Simulation summary

crystal, theory, remark, result
NiSi (111) [Pnma] on Cu₂SiS₃ (010) [Cc], r²SCAN+rVV10, this method failed a lab check: work of separation, ideal work of separation (W_sep) 1.80 J/m2
"Y₅Si₃/Si (001) Schottky junction, with segregated La", r²SCAN with HSE06 band edges, this method failed its lab check, n-type Schottky barrier 0.15 eV; p-type Schottky barrier 0.96 eV
amorphous P0.7La0.3O2.2 on 4H-SiC, dielectric-dependent PBE0, a learned potential made the glass, computed Eg (insulator) 8.748 eV
Pnma BaCO3(100) on P3121 BeF2(10-10), r²SCAN+rVV10 with HSE06 band edges, -, Ev(film) - Ev(substrate) 4.26 eV; Ec(film) - Ec(substrate) -0.54 eV